tungstia (Pbca), -1% axial strain in the [001] direction
functional: PET-OMat-S (machine-learned potential)
remark: doubtful
E(ε) − E(0): 2.425 meV per atom
σ (uniaxial, tension positive): -5.339 GPa

SnGeSiN4 (Pm), shear strain of +3.6% between the [010] and [001] directions
functional: DFT (PBE)
E(ε) − E(0): 2.502 meV per atom
shear component of the stress tensor: 1.673 GPa

ordered Mg0.5Cd0.5S0.5Se0.5 (R3m), -1.2% axial strain in the [0001] direction
functional: PET-OMat-S (machine-learned potential)
E(ε) − E(0): 0.677 meV per atom
σ (uniaxial, tension positive): -0.700 GPa

AlGa2N3 (Cm), (001) biaxial strain, ε = +1.5%
functional: MACE-MPA-0 (machine-learned potential)
E(ε) − E(0): 5.047 meV per atom
mean in-plane stress (negative in compression): 4.690 GPa